DFT results

We ran DFT (r2SCAN) on Nb2WSi3C6 (P3m1) (-2% uniaxial strain along [1-100]) and found that its atomic volume is 11.9 Å3/atom.

We ran DFT (PBEsol) on tetragonal TiNbPb₂As₂ (P4mm, No. 99) and found that its electronic DOS in a window of about ±0.2 eV centered on the Fermi energy is 0.442 states/eV per atom.

We ran mBEEF on wurtzite BP (P6₃mc, No. 186) (+6.75% shear strain between [1-100] and [11-20]) and found that its directional harmonic mean hole mass ⟨1/mh*⟩⁻¹ is 0.351 m0, its energy relative to the unstrained structure is 31.24 meV/atom and its shear stress component is 12.86 GPa.

We ran DFT (LDA) on tetragonal ZnSn₂Se₃ (I4/mmm, No. 139) (on the lattice of CdSn2Se3) and found that its electronic DOS in a window of about ±0.2 eV centered on the Fermi energy is 0.146 states/eV per atom.

When orthorhombic BaCu₂O₃ (Cmmm, No. 65) is calculated with DFT (r2SCAN), the electronic DOS in a window of about ±0.4 eV centered on the Fermi energy is 0.293 states/eV per atom.

We ran DFT (LDA) on tetragonal ordered In₀.₂Al₀.₈P₀.₄As₀.₆ (I4̄m2, No. 119) and found that its calculated band gap is 1.22 eV.

When cubic Ba₃SiO (Pm3̄m, No. 221) is calculated with DFT (LDA), the atomic volume is 29.2 Å3/atom.

We ran hybrid DFT (HSE06) on tetragonal TiPt₄Al₃ (P4/mmm, No. 123) and found that its electronic DOS in a window of about ±0.2 eV centered on the Fermi energy is 0.320 states/eV per atom.

We ran mBEEF on monoclinic C₂Sb₂O₆S₂ (C2/c, No. 15) (at 6 GPa) (remark: doubtful) and found that its directional harmonic mean hole mass ⟨1/mh*⟩⁻¹ is 1.008 m0.

We ran N12-SX on monoclinic ordered Sr₂CaSn₀.₅Ge₀.₅Se₄ (C2/m, No. 12) and found that its calculated band gap is 2.35 eV.

We ran hybrid DFT (HSE06) on monoclinic Ge₂BiO₃ (C2/m, No. 12) and found that its calculated band gap is 0.00 eV.

When hexagonal W₃TiSe₈ (P6̄m2, No. 187) is calculated with DFT (LDA), the calculated band gap is 0.00 eV.